DFT results

diamond-cubic Ge, complex of a substitutional silicon atom and lithium in an interstitial position, C_2v configuration in charge state +1, lattice parameters fixed to experiment
functional: RPBE
⟨d(Li–Ge)⟩ (defect Li, 4 neighbors, 64-site cell, 1 k-point): 2.532 Å
⟨d(Si–Ge)⟩ (defect Si, 4 neighbors, 64-site cell, 1 k-point): 2.420 Å